DFT results

Formula & Symmetry & System & Functional & Remark & Result \\
\hline
TiNiSb & F-43m & Pt substituting for Ni, 1 in 8 & PBEsol+DMFT & - & largest lasting moment of a d shell in the paramagnet 0.377 μB; largest instantaneous moment of a d shell 1.688 μB \\
HfNiP & Pnma & Y substituting for Hf, 1 in 8 & HSE06 & - & density of states within about 0.4 eV of the Fermi level 0.330 states/eV per atom \\
FePtSc$_{2}$ & Fm$\bar{3}$m, No. 225 & - & PBEsol+SOC & - & density of states within about 0.4 eV of the Fermi level 0.514 states/eV per atom \\
CaF$_{5}$Mn & C2/c, No. 15 & $\mathrm{Cd_{Ca}}$ center, 1 in 4 & r²SCAN+rVV10 & not the ground state & net spin moment of the cell 16 μB; largest spin moment on one atom 3.406 μB \\
LiMgBN2 & I-4m2 & (100) surface, 15.1 Å film & revTPSS & - & electron affinity 2.01 eV \\
BaCaInZn & F$\bar{4}$3m, No. 216 & - & PBEsol & - & formation energy -0.29 eV/atom \\
AgIn$_{2}$Sr & Cmcm, No. 63 & neutral $\mathrm{V_{Ag}}$ center, 32-atom cell & PBEsol & - & density of states within about 0.4 eV of the Fermi level 0.420 states/eV per atom \\
MgZr2In & I4/mmm & (100) surface, 6.5 Å film & HSE06 & - & density of states within about 0.2 eV of the Fermi level 0.948 states/eV per atom \\
Ca$_{2}$SnO$_{4}$ (calcium orthostannate) & Imma, No. 74 & $\mathrm{Bi_{Sn}}$ center, 1 in 4 & SCAN & doubtful: the moment doesn't fit the electron count, so bands are partly filled on this k-mesh & net spin moment of the cell 0.759 μB; largest spin moment on one atom 0.120 μB \\
La$_{2}$RuSi & R3m, No. 160 & neutral $\mathrm{Ru_{i}}$ center, 28-atom cell & r²SCAN & doubtful: the average over energy may be far from the value at the Fermi level itself, and can even change the other way & density of states within about 0.4 eV of the Fermi level 0.914 states/eV per atom \\
GaI$_{5}$Na$_{4}$ (100) surface & C2/m, No. 12 & 13.1 Å film & r²SCAN & - & electron affinity 1.84 eV \\
Bi$_{4}$Ca$_{10}$O$_{3}$ & I4/mmm, No. 139 & $\mathrm{N_{O}}$ center (6-fold site), 1 in 6 & r²SCAN & doubtful & density of states within about 0.4 eV of the Fermi level 0.341 states/eV per atom \\
AsCuPd$_{6}$ (100) surface & I4/mmm, No. 139 & 10.1 Å film & r²SCAN+rVV10 & - & surface energy 1.70 J/m2 \\
SnTi$_{2}$Zn & I4/mmm, No. 139 & - & MACE-MPA-0 (machine-learned potential) & - & formation energy -0.30 eV/atom \\
CaSbSr (100) surface & I4/mmm, No. 139 & 12.1 Å film & MACE-MPA-0 (machine-learned potential) & - & surface energy 0.55 J/m2 \\
Al$_{2}$KNbO$_{6}$ & C2/c, No. 15 & neutral $\mathrm{V_{O}}$ center (site 2 of 3), 40-atom cell & r²SCAN & - & mean outward shift of the defect site's first shell of neighbours -0.033 Å; largest shift of a host atom 0.239 Å \\